Task: estimate the rev-vdW-DF2 result for the Al/Ru-terminated RuAl(110) surface with adsorbed Al(N(CH<sub>3</sub>)<sub>2</sub>)2Cl (remark: this method missed its lab check on binding energies).
Answer: harmonic Gibbs free energy of adsorption at 10 Pa and 200 °C -1.41 eV, harmonic Gibbs free energy of adsorption at 10 Pa and 300 °C -1.09 eV and harmonic Gibbs free energy of adsorption at 10 Pa and 400 °C -0.78 eV